Calculated properties

gas-phase ligand exchange NiCp(NO) + AlH3 → NiH(NO) + AlH2Cp by ωB97M-V//ωB97X-D3(BJ) (remark: not checked against measurements; spin-contaminated) -> transition-state enthalpy at 298 K (relative to the separated reactants, singlet path, step 1 of 2) -16.4 kJ/mol
GaAlAs$_{2}$ (space group P-4m2) with 12.5% of the Ga atoms replaced by Cd (1.4×10²¹ cm⁻³), ordered alloy, neutral dopants in a periodic supercell, undoped r2SCAN lattice parameters, without SOC by TASK on r2SCAN geometries (remark: the same calculation in HSE06 missed its lab check) -> theoretical change in the band gap on doping (between the host-like band edges) 0.018 eV